Calculated properties

chlorinated m-HfO₂(1̄11) with 9.2 Cl/nm², top Hf atom (originally bonded to 4 O and 3 Cl) carrying 3 I (the surface has 3 Cl fewer), 1.31 nm² cell by r2SCAN+rVV10 (remark: includes the strain of a crowded layer) -> Bader charge of the Hf atom 2.29 e, total Bader charge of the ligands -1.69 e, outward displacement of the Hf atom 4.00 Å, length of the Hf atom's shortest bond to the surface 2.55 Å, number of the Hf atom's remaining bonds to the surface 1
amorphous HfF4, top Hf atom (originally bonded to 6 F) carrying 2 hfac (the surface has 2 F fewer), 1.39 nm² cell by r2SCAN+rVV10 (remark: a state may be metastable; one site of one small amorphous model) -> Bader charge of the Hf atom 2.87 e, total Bader charge of the ligands -1.28 e, outward displacement of the Hf atom 0.33 Å, length of the Hf atom's shortest bond to the surface 2.07 Å, number of the Hf atom's remaining bonds to the surface 3